First-principles data

With PET-OMat-S+D3(BJ) (machine-learned potential), we obtain for ZnSe (space group P63/mmc) an energy relative to zinc blende of 255.1 meV/atom.